{"formula": "clean InAs (111)B substrate with the (2×2) surface structure", "case": "neutral Si atom on In's site, surface supercell of 1.92 nm²", "xc": "r2SCAN+rVV10", "average silicon–host bond length (silicon in the second atomic layer) [angstrom]": 2.38, "average Si bond length to host neighbours, 4th atomic layer [angstrom]": 2.41, "average Si–host bond length for Si in the sixth atomic layer [angstrom]": 2.40}